Simulation summary

- AgAu8Pd2 (001) surface (space group C2/m, no. 12), film thickness 12.3 Å: r²SCAN electron work function 4.9 eV
- Sc4AsSe4 (110) surface (space group I4/m, no. 87), film thickness 12.0 Å: vdW-DF-cx electron work function 3.7 eV
- PtCo2Si2, slab model of the (100) surface, film thickness ~13 Å, plane indexed on the ordered lattice, Ni replacing the outermost Co atoms: HSE06 electron work function 5.2 eV
- Al8Cu2Co3 (110) surface (space group Cmmm, no. 65), film thickness 19.6 Å: r2SCAN+rVV10 electron work function 4.3 eV
- Sn3Au3Ca (010) surface (space group P21/m, no. 11), film thickness 7.0 Å: r²SCAN electron work function 4.1 eV
- Zn2Pt3, slab model of the (0001) surface, roughly 11 Å in thickness, a {111} face of the cubic parent, outermost platinum substituted with nickel: LDA+SOC electron work function 4.9 eV
- Zr3RhGa5 (space group P-62m), (10-10) surface, 5.7 Å film: r²SCAN electron work function 3.8 eV
- CuCo2Ti3, slab model of the (110) surface, ~8 Å thick, outermost Co replaced by Rh: PBEsol electron work function 4.2 eV
- Ni2Co7Ir (100) surface (space group C2/m, no. 12), film thickness 12.5 Å: r²SCAN electron work function 4.4 eV
- BaY3Ru (space group Pmma), (001) surface, 6.6 Å film: BLYP electron work function 0.9 eV
- ScGe2 (001) surface (space group Cmcm, no. 63), film thickness 3.8 Å: r2SCAN+SOC electron work function 3.8 eV
- Sn4CuAuPd2, slab model of the (10-10) surface, ~11 Å thick, outermost Sn replaced by In: HSE06 electron work function 4.0 eV